DFT results

We ran r2SCAN+rVV10 on gadolinium-doped Hf0.5Zr0.5O2 in the polar Pca2_1 phase, Gd on 12.5% of cation sites with compensating V_O on 3.12% of O sites (stress-free, one quasi-random Hf14Zr14Gd4O62 cell) and found that its average volume per cation is 34.41 Å³ and its average anion off-centering along the polar direction, relative to the fluorite sites is 0.239 Å.

When an Au-on-Hf substitution in monoclinic hafnium oxide (#14) (net spin 1 μB at charge 0 and 0 μB at charge -1) is calculated with HISS (remark: one charge is never the lowest (negative U); the host also self-traps holes; such barriers missed their lab check, and real ones can be far lower), the Marcus activation energy for hole capture by the defect in charge state -1 is 0.01 eV.

We ran HSE on Os on Ga's site in InGaZnO4 (P2/m) (with its cations ordered, in its lowest form at each charge) (remark: the spin is unsure; the supercell may bias an open shell's anisotropy; not checked against measurements) and found that its (+2/+1) charge transition level above the VBM at -1.5% hydrostatic volume change is 1.922 eV, its (+2/+1) charge transition level above the VBM at +1.5% hydrostatic volume change is 2.035 eV, its thermodynamic transition level ε(+2/+1) relative to the valence band maximum under -2% biaxial strain in the (001) plane is 2.016 eV, its thermodynamic transition level ε(+2/+1) relative to the valence band maximum under +2% biaxial strain in the (001) plane is 1.971 eV, its CTL (+2/+1) referenced to the valence band edge at -1% strain, uniaxial loading along [100] is 1.979 eV and its CTL (+2/+1) referenced to the valence band edge at +1% strain, uniaxial loading along [100] is 1.980 eV.

We ran r2SCAN+rVV10 on the reaction O-MoCl4* + AlHMe2 → O-MoHCl3* + AlMe2Cl (ligand swap with a co-reactant; following O-H* + MoCl5 → O-MoCl4* + HCl; the grafted Mo is bonded to one O of the surface) on hydroxylated (101) surface of α-cristobalite SiO2, 4.9 OH nm⁻², all single silanols (1.63 nm² cell) and found that its TS distance between the Mo and H atoms that become bonded is 1.71 Å, its TS distance between the Al and Cl atoms that become bonded is 3.01 Å, its TS bond length of the H–Al bond that is cleaved is 1.97 Å, its TS bond length of the Mo–Cl bond that is cleaved is 2.32 Å and its lower-bound estimate of the transition structure's imaginary frequency is 58 cm⁻¹.

When the reaction Ru(CH2CHCHCH2)(PhEt)* + O* → Ru(CH2CHCCH2)(PhEt)* + OH* on Ru(10-15) (PhEt: ethylbenzene) is calculated with harmonic transition-state theory on r2SCAN+rVV10//rev-vdW-DF2 (remark: the same calculation in rev-vdW-DF2 missed its lab check on barriers), the log10 of the forward rate coefficient in s⁻¹ per surface site at 200 °C, for unit coverages of the reactants is -10.2, the log10 of the forward rate coefficient in s⁻¹ per surface site at 300 °C, for unit coverages of the reactants is -6.3, the log10 of the forward rate coefficient in s⁻¹ per surface site at 400 °C, for unit coverages of the reactants is -3.5 and the log10 of the backward rate constant in site⁻¹ s⁻¹ at 300 °C and unit coverages is -15.9.

We ran r2SCAN+rVV10 on a supported Ir_4 cluster on a single layer of MoS2 (lowest form found, unreacted with the surface) (remark: this method missed its lab check; rests on an intact structure that is metastable against reacting with the surface) and found that its reaction energy for cluster(N) → cluster(N−1) + isolated adatom, all adsorbed is 2.25 eV and its fragmentation energy, N → 2 + 2 atoms, both fragments adsorbed is 2.83 eV.

We ran scalar-relativistic LDA on an isolated neutral Li–Ba atom pair (lowest electronic state found, classical scattering by the repulsive part of the potential, by centre-of-mass energy) (remark: not checked against measurements) and found that its momentum transfer cross-section σ_mt at a collision energy of 100 eV is 2.49 Å², its momentum transfer cross-section σ_mt at a collision energy of 300 eV is 1.26 Å², its momentum transfer cross-section σ_mt at a collision energy of 1000 eV is 0.528 Å² and its momentum transfer cross-section σ_mt at a collision energy of 3000 eV is 0.209 Å².

When the SiHN(CH3)2* fragmentation step giving N(CH3)2* + SiH* on an Mo(110) slab is calculated with RPBE//rev-vdW-DF2, the forward activation barrier from the adsorbed reactant is 0.80 eV.

When a single Re adatom at an A-type step on Re(0001) is calculated with transition-state theory on r2SCAN+rVV10 (remark: this method missed its lab check on barriers; the prefactor is assumed, and may be tenfold off), the Γ_ex per path for step descent at 25 °C is 0.24 s⁻¹, the Γ_ex per path for step descent at 100 °C is 100 s⁻¹, the Γ_ex per path for step descent at 250 °C is 100000 s⁻¹ and the Γ_ex per path for step descent at 400 °C is 4.7e+06 s⁻¹.

When C on Si's site next to interstitial C in diamond cubic Si (Fd-3m) (charge -1, spin 1/2, about C2v symmetry, nucleus: Si with 4 Si at 2.34 to 2.36 Å, 3.43 Å from the atom with the most spin, mean of 4 alike) is calculated with HSE (remark: the isotropic part lacks core polarization), the ²⁹Si Fermi contact term is -32.6 MHz and the silicon-29 dipolar hyperfine coupling constant (A∥ − A_iso)/2 is -3.14 MHz.

We ran HSE on the vacancy-vacancy pair (V(Zr)–V(O)) in HZO (#7) (polar orthorhombic phase, Hf and Zr in alternate (001) planes, charge -1, spin 1/2, on the O site with 1 Hf and 2 Zr at a mean 2.11 Å, about C1 symmetry, nucleus: Zr with 7 O at 2.07 to 2.27 Å, 3.79 Å from the atom with the most spin) (remark: this charge is never the stable one; the isotropic part is numerically unsure by about 3 MHz; the isotropic part lacks core polarization) and found that its zirconium-91 principal hyperfine coupling (smallest in magnitude) is 0.62 MHz, its zirconium-91 principal hyperfine coupling (intermediate in magnitude) is 4.31 MHz and its zirconium-91 principal hyperfine coupling (largest in magnitude) is 4.46 MHz.

We ran r2SCAN+rVV10 on lone calcium atom on a free-standing one-layer 1H-WS2 membrane with one missing S atom in the top face (at the transition state for passing through) and found that its energy cost of deforming the sheet is 7.68 eV.

We ran r2SCAN+rVV10//rev-vdW-DF2 on Co(PF3)4 on the mixed cobalt/silicon-terminated CoSi (100) surface (remark: the same calculation in rev-vdW-DF2 missed its lab check; some starts fell apart, so it may be short-lived; the slab's lower magnetic state isn't used) and found that its formation energy relative to Co(s), HF(g), PH3(g) and H2(g) is -9.17 eV.

When Si3Ge:As (P-4m2, [As] = 2.5×10²⁰ cm⁻³, 2.08% of Ge sites) (ordered alloy, periodic array of neutral dopants, at the undoped r2SCAN lattice, no spin-orbit coupling) is calculated with r²SCAN (remark: not checked against measurements; the sampled k-points may miss some valleys), the ε_F − ε_c is 0.253 eV.

We ran r2SCAN with semicore states on the 21 Ga atoms in amorphous oxide with a metal composition of In:Ga:Zn = 1:3:6 (defect-free, quenched sample 1) (remark: such values missed their lab check; a learned potential made the glass) and found that its mean absolute C_Q(⁷¹Ga) (all sites) is 20.7 MHz, its average absolute nuclear quadrupole coupling constant (C_Q) of ⁷¹Ga for the 18 sites with 4-fold oxygen coordination is 20.9 MHz and its average absolute nuclear quadrupole coupling constant (C_Q) of ⁷¹Ga for the 3 sites with 5-fold oxygen coordination is 19.0 MHz.

When the gas-phase reaction Zn(hfac)2 → Zn(hfac) + hfac (hfac: hexafluoroacetylacetonato) is calculated with ωB97M-V//PBE0-D3(BJ) (remark: not checked against measurements), the bond strength as the dissociation enthalpy at T = 298 K is 434.4 kJ/mol, the free energy change ΔG for the reaction at 298 K, 1 bar is 366 kJ/mol, the free energy change ΔG for the reaction at 500 K, 1 bar is 317 kJ/mol and the free energy change ΔG for the reaction at 700 K, 1 bar is 269 kJ/mol.

When YAu2Si2 (#139) (r2SCAN structure) is calculated with r2SCAN + Boltzmann transport with a constant mean free path (remark: not checked against measurements), the orbital MR (B ⊥ I, Bλ = 100 T nm, three-axis average) is 0.73 %, the orbital MR (B ⊥ I, Bλ = 1000 T nm, three-axis average) is 23 %, the longitudinal orbital magnetoresistance Δρ/ρ at Bℓ = 100 T nm, averaged over three axes is 0.59 % and the longitudinal orbital magnetoresistance Δρ/ρ at Bℓ = 1000 T nm, averaged over three axes is 20 %.

When GaAs (F-43m) at a substitutional Si doping level of 8.1×10²⁰ cm⁻³ (As-site dopant fraction x = 3.7%) (periodic array of neutral dopants, at the undoped r2SCAN lattice, no spin-orbit coupling) is calculated with HSE06 on r2SCAN geometries (remark: this method missed its lab check), the rigid-band blue shift of the absorption edge of the undoped host at the same hole density is 0.480 eV, the Drude effective mass for an equal density of holes in the rigid bands of the undoped host is 0.408 m₀ and the rigid-band unscreened plasma energy of the pristine host at equal hole density is 1.66 eV.

We ran r²SCAN on Y+Ta co-substituted ZrO2 with the tetragonal P42/nmc structure (cation-site fractions: 12.5% Y, 12.5% Ta) (stress-free, one quasi-random Zr24Y4Ta4O64 cell) (remark: not checked against measurements) and found that its mean electronic dielectric constant is 4.98.

We ran r2SCAN-D4//ωB97X-D3(BJ) on the gas-phase dissociative electron attachment e⁻ + SiMe2(OH)2 → SiMe2(OH)⁻ + OH (remark: not checked against measurements) and found that its thermodynamic threshold energy at 0 K is 4.77 eV.

When the gas-phase reaction Al(N(CH3)2)I2 → AlHI2 + CH3NCH2 is calculated with rev-vdW-DF2//PBE0-D3(BJ) (remark: not checked against measurements), the enthalpy of reaction at 298 K is 173.3 kJ/mol.

We ran TASK on r2SCAN geometries on heavily aluminum-doped InAs (F-43m, 1.1×10²¹ dopant atoms/cm³ on 6.25% of the indium sites) (periodic array of neutral dopants, at the undoped r2SCAN+rVV10 lattice, no spin-orbit coupling) (remark: the same calculation in HSE06 missed its lab check) and found that its calculated change in the gap between the host-like VBM and CBM on doping is 0.088 eV.

When an O atom (bonded to 4 Zn; 3.54 Å from the defect) at an O vacancy (charge +2; the missing O was bonded to 1 Ga and 2 Zn; nearest metals Ga at 1.8 Å, Zn at 2.1 Å, Zn at 2.2 Å, Ga at 3.2 Å and Zn at 3.5 Å) in amorphous Ga-Zn mixed oxide with a molar Ga-to-Zn ratio of 1:1 is calculated with HSE06 on r2SCAN geometries (remark: such values missed their lab check; a learned potential made the glass), the C_Q (e²qQ/h) of ¹⁷O is -2.29 MHz.

We ran ωB97M-V/SMD//B3LYP-D4 on the aqueous cleavage of the B-O bond of B(OH)2-OSi(OH)3 (a cluster model of borosilicate glass) by HF2⁻ with NH4⁺ (3 further explicit waters, etchant at 1 mol/L, its parts already together, associative path) (remark: this method missed its lab check) and found that its electronic energy ΔE of the prereaction complex referenced to the free reactants is -54.6 kJ/mol, its ΔE_elec of TS1 (B-F formation) vs. separated reactants is -34.0 kJ/mol, its electronic energy change from the separated reactants to the first intermediate (adduct) is -59.2 kJ/mol, its electronic energy of TS2 (2 H transfers) relative to the separated reactants is -41.7 kJ/mol, its ΔE_el(separated reactants → adduct IM2) is -51.5 kJ/mol and its third-step (B–O bond scission) transition-state electronic energy relative to the reactants at infinite separation is -39.4 kJ/mol.